Calculated properties

Compound; Symmetry; Case; Theory; Result
monoclinic SnMgSiGeN4; Cm; -1% equibiaxial strain in (001); r2SCAN; "maximum distance from Mg to its first-shell neighbors 2.139 angstrom; strain perpendicular to the (001) plane 0.596 %"
orthorhombic Mg14SiBi; Amm2; +0.75% equibiaxial strain in (001); PBE; "maximum distance from Mg to its first-shell neighbors 3.379 angstrom; strain perpendicular to the (001) plane -0.545 %"
orthorhombic Mg3Cu5; C222; uniaxial strain ∥ [001]: -2%; PBEsol; "maximum distance from Mg to its first-shell neighbors 2.825 angstrom; mean strain normal to the load axis 0.633 %"
monoclinic Mg4Se3Te; Cm; -3% equibiaxial strain in (001); PBEsol; "maximum distance from Mg to its first-shell neighbors 2.733 angstrom; strain perpendicular to the (001) plane 3.274 %"
Mg7ZnO8; P2/m; at 3 GPa; PBE; "maximum distance from Mg to its first-shell neighbors 2.122 angstrom; relative volume variation -1.859 %"
monoclinic Mg2CuGeO4; Cm; uniaxial strain ∥ [001]: +0.75%; rev-vdW-DF2; "maximum distance from Mg to its first-shell neighbors 2.152 angstrom; mean strain normal to the load axis -0.162 %"
orthorhombic MgAg2; Immm; uniaxial strain ∥ [001]: -2.25%; LDA; "maximum distance from Mg to its first-shell neighbors 3.019 angstrom; mean strain normal to the load axis 0.857 %"
monoclinic Mg2CdZnO4; C2/m; +1% equibiaxial strain in (100); PBEsol; "maximum distance from Mg to its first-shell neighbors 2.223 angstrom; strain perpendicular to the (100) plane -0.760 %"
monoclinic Mg3Zn3Al4N8; C2; uniaxial strain ∥ [010]: +3%; r2SCAN; "maximum distance from Mg to its first-shell neighbors 2.304 angstrom; mean strain normal to the load axis -1.252 %"
monoclinic Mg3Be3Zn2S8; C2/m; under 8 GPa pressure; PBE; "maximum distance from Mg to its first-shell neighbors 3.299 angstrom; relative volume variation -17.19 %"
monoclinic MgCd7Se3Te5; Cm; uniaxial strain ∥ [010]: +1%; PBE; "maximum distance from Mg to its first-shell neighbors 2.856 angstrom; mean strain normal to the load axis -0.335 %"
monoclinic MgZn7O8; Pm; uniaxial strain ∥ [010]: +0.8%; PBE; "maximum distance from Mg to its first-shell neighbors 1.997 angstrom; mean strain normal to the load axis -0.282 %"